compound  space group  system  functional  remark  result
H interstitial near the 4H-SiC(11-20)/nitrided SiO2 interface  -  4H-SiC side of interface 1, 3.7 Å deep, C_1Si_1 in the +1 state, Si_3 in the -1 state  TASK  one site in one model; shallow levels aren't counted  stable charge state q at EF = EV (4H-SiC) 1 e; lowest-formation-energy charge state at the 4H-SiC conduction band minimum -1 e
h-BN  P63/mmc  Be on B's site next to Si on B's site, at the measured lattice, charge 0, atom: N with 1 B at 1.40 Å, 1 Be at 1.56 Å and 1 Si at 1.62 Å, 1.6 Å from the defect  r2SCAN meta-GGA  -  QTAIM atomic charge of N in the ground state -2.28 e; change in N Bader charge relative to the perfect crystal -0.06 e
amorphous In-Ga-Zn oxide (In:Ga:Zn = 1:1:4)  -  Zn atom (bonded to 3 O and 1 H; to 4 O without the defect; 1.81 Å from the defect) (the higher in coupling of 2 such) at an O vacancy holding one H (charge +1; as H on metal; the missing O was bonded to 1 In and 3 Zn; nearest metals Zn at 1.8 Å, Zn at 1.8 Å, Zn at 2.0 Å, In at 2.4 Å and Ga at 3.6 Å)  HSE06 on r2SCAN geometries  such values missed their lab check; a learned potential made the glass  nuclear quadrupole coupling constant C_Q of ⁶⁷Zn -32.6 MHz
amorphous indium gallium zinc oxide with an atomic ratio of In:Ga:Zn = 1:2:1  -  O atom (bonded to 2 Ga and 1 Zn; 3.70 Å from the defect) at interstitial H (charge +1; as a hydroxyl; nearest metals In at 2.6 Å, Zn at 2.7 Å, In at 2.8 Å, Zn at 2.9 Å and In at 3.0 Å)  HSE06 on r2SCAN geometries  such values missed their lab check; a learned potential made the glass  C_Q (e²qQ/h) of ¹⁷O 5.04 MHz